Calculated properties

the aqueous cleavage of the Ge-O bond of Ge(OH)3-OGe(OH)3 (a cluster model of GeO2) by HF2⁻, 3 further explicit waters, etchant at 1 mol/L, associative path by r2SCAN-D4/SMD//B3LYP-D4 (remark: this method missed its lab check) -> ΔG(INT1, adduct) at 25 °C relative to separated reactants -15.7 kJ mol⁻¹